Calculated properties

Compound & Space group & Method & Result & experiment \\
\hline
Ca3PCl3 perovskite & - & DFT (r2SCAN) & ρ 2.33 g/cm3; formation energy with respect to competing phases -26 meV atom⁻¹; atomization energy per atom 4.25 eV atom⁻¹ & - \\
orthorhombic NiCuCs4S4 & I222, #23 & DFT (r2SCAN) & net magnetization 0.0 Bohr magnetons per atom & - \\
trigonal YAgTe2 & P-3m1, #164 & hybrid DFT (HSE06) & computed band-gap energy 1.1 eV & - \\
Li5GeP3 & C2/m & r²SCAN+rVV10 & ρ 2.24 g/cm3; formation energy with respect to competing phases -35 meV atom⁻¹; atomization energy per atom 3.19 eV atom⁻¹ & Li5GeP3 (CaF2 type, Fm-3m): density 2.18 g/cm³ (X-ray density) \\
Li2Th5Sb4O6 & P4mm & DFT (r2SCAN) & formation energy from the elements -2.6 eV atom⁻¹ & - \\
orthorhombic Pt3Cs2Se4 & Fmmm, #69 & DFT-PBE & V/N 31 Å3/atom & - \\
tetragonal MnKP & P4/nmm, #129 & DFT (r2SCAN) & ρ 3.04 g/cm3; formation energy with respect to competing phases -133 meV atom⁻¹; atomization energy per atom 3.19 eV atom⁻¹ & - \\
Lu2NiOs3 & P63/mmc & DFT-PBE & ρ 15.97 g/cm3; formation energy with respect to competing phases 18 meV atom⁻¹; atomization energy per atom 6.75 eV atom⁻¹; DOS at E_F 0.64 per eV per atom & - \\
tetragonal WZrLu2O8 & I-42m, #121 & DFT (r2SCAN) & net magnetization 0.0 Bohr magnetons per atom & - \\
tetragonal AlLiRb2F6 & P4/mmm, #123 & r²SCAN0 & computed minimum direct band gap 9.08 eV; ρ 3.90 g/cm3; formation energy with respect to competing phases 115 meV atom⁻¹ & - \\
triclinic (C6H8O4)(Br2) & P-1, #2 & r²SCAN+D4 & V/N 12 Å3/atom & - \\
monoclinic PCl4 & Cm, #8 & r²SCAN+D4 & formation energy from the elements -0.8 eV atom⁻¹ & - \\